Formula, Symmetry, Method, Remark, Energy of formation [eV per atom]
NbCrPt14, P-1, vdW-DF-C09, doubtful: it includes the strain energy of another functional's geometry, -0.3